compound	symmetry	theory	⟨ε$_2$^inter⟩ (800–2500 nm)
monoclinic Zr$_2$Ni$_2$P$_3$	C2/m, No. 12	r2SCAN meta-GGA	37
tetragonal La$_2$ScRh$_4$Ga$_3$	P$\bar{4}$m2, No. 115	r2SCAN meta-GGA	30
TiTaN	P4/mmm	r2SCAN meta-GGA	34
HfGa2Al3	P-4m2	r2SCAN meta-GGA	32
orthorhombic IrPtSi$_2$	Pmc2$_1$, No. 26	r2SCAN meta-GGA	7.5
monoclinic La$_5$Ga$_2$Ge$_5$	C2/m, No. 12	r2SCAN meta-GGA	31
orthorhombic ZrPd$_6$Cu$_5$	Cmmm, No. 65	r2SCAN meta-GGA	33
La3Ag4Si4	Immm	r2SCAN meta-GGA	26
orthorhombic PdPt$_5$Ga$_2$	Pbam, No. 55	r2SCAN meta-GGA	26
tetragonal BaNbAs	P4/nmm, No. 129	r2SCAN+rVV10	13
tetragonal Ti$_2$RuPt	P4/mmm, No. 123	r2SCAN meta-GGA	29
cubic CuBe	Pm$\bar{3}$m, No. 221	r2SCAN meta-GGA	3.7
monoclinic Ag$_6$Se$_2$F	C2/m, No. 12	r2SCAN meta-GGA	5.7
orthorhombic CaLaPt$_2$In$_4$	Amm2, No. 38	r2SCAN meta-GGA	31
rhombohedral HfTi$_2$C	R$\bar{3}$m, No. 166	r2SCAN meta-GGA	36
Ti4Al2ON	P-3m1	r2SCAN meta-GGA	29
orthorhombic Zr$_3$Rh$_4$In	Pmma, No. 51	r2SCAN meta-GGA	33
tetragonal V$_5$Si$_3$	-	r2SCAN meta-GGA	43
rhombohedral Ba$_2$Pt$_6$GaP	R$\bar{3}$m, No. 166	r2SCAN meta-GGA	31
Pd3Ag2Au	P21/m	r2SCAN meta-GGA	28
La4GeP2S	P2/m	r2SCAN+rVV10	14
orthorhombic Hf$_4$Ni$_3$Cu	Pmm2, No. 25	r2SCAN meta-GGA	44
tetragonal TiIr$_3$Ga$_2$	P4/mmm, No. 123	r2SCAN meta-GGA	19
rhombohedral MgAg$_3$Ga$_3$	R$\bar{3}$, No. 148	r2SCAN meta-GGA	21